Computed values

We ran DD-r²SCAN on Li on Hf's site in monoclinic HfO2 (P21/c) (net spin 1 μB at charge 0 and 0 μB at charge -1) and found that its configuration-coordinate difference ΔQ between the q = 0 and q = -1 equilibrium geometries is 3.62 amu^½ Å and its maximum atomic displacement between charge states 0 and -1 is 0.28 Å.